* Mg1 Mo2 Se6 W1 (P-1, #2): r²SCAN+rVV10 density 7.14 g/cm³, energy above competing phases 85 meV/atom, cohesive energy 4.60 eV/atom
* Co3 Mn1 O8 (Cmmm, #65): DFT (r2SCAN) density 5.73 g/cm³, energy above competing phases 14 meV/atom, cohesive energy 4.63 eV/atom, states at Fermi level 0.17 per eV per atom
* Ni2 O5 Zn2 (P-1, #2): r²SCAN+U density 6.06 g/cm³, energy above competing phases 60 meV/atom, states at Fermi level 0.04 per eV per atom
* BaMo2O6 (Cmcm): DFT (r2SCAN) density 5.63 g/cm³, energy above competing phases 69 meV/atom, cohesive energy 5.85 eV/atom, states at Fermi level 0.32 per eV per atom
* PaTiN3 (Pnma): DFT (r2SCAN) density 9.04 g/cm³, energy above competing phases 41 meV/atom, cohesive energy 6.87 eV/atom
* ZnAlGeN3 (I-42d): DFT (r2SCAN) density 5.21 g/cm³, energy above competing phases 17 meV/atom, cohesive energy 4.64 eV/atom
* C2 Cu1 N2 S2 (P-1, #2): rev-vdW-DF2 density 2.51 g/cm³, energy above competing phases 363 meV/atom, states at Fermi level 0.24 per eV per atom [lab value: density = 2.356 g/cm³]
* Ga2 Ge1 Ni3 (P6/mmm, #191): DFT (r2SCAN) density 7.77 g/cm³, cohesive energy 4.29 eV/atom, states at Fermi level 0.455 per eV per atom